Compound & System & Functional & Remark & Result \\
\hline
monoclinic HfO$_{2}$(-111) hydroxylated to 2.3 bridged and 2.3 terminal OH groups/nm² & surface O atom (bonded to H and Hf, and to Al of the adsorbate; 0.4 Å above the adsorbate-free surface's top heavy atom) beside intact adsorbed AlHMe2, coverage = 0.76/nm2 & PBEsol ΔSCF on r²SCAN+rVV10 geometries & its lab check passed, but had no case like this; a bond of the surface opens & E$_{B}$(O 1s) (adsorbate-free surface E$_{vac}$ = 0, calibrated to one experimental line) 537.14 eV; ΔE$_{B}$(O 1s) relative to the substrate line 1.79 eV \\
(101) surface of α-cristobalite SiO$_{2}$ with a single-silanol density of 4.9 nm⁻² & surface O atom (bonded to H and Si, and to In of the adsorbate; 0.1 Å above the adsorbate-free surface's top heavy atom) beside the adsorbed product of the step O-InMe2* → O-In(CH2)* + CH4 (earlier: InMe3 binds at O-H and loses Me as CH4), coverage = 0.61/nm2 & r²SCAN ΔSCF on r²SCAN+rVV10 geometries & its lab check passed, but had no case like this; the product may have lower forms & E$_{B}$(O 1s) (adsorbate-free surface E$_{vac}$ = 0, calibrated to one experimental line) 539.15 eV; ΔE$_{B}$(O 1s) relative to the substrate line 1.18 eV; initial-state contribution to the O 1s core-level shift relative to the substrate peak 0.89 eV; O 1s core-level shift from the substrate line (final-state part only) 0.29 eV \\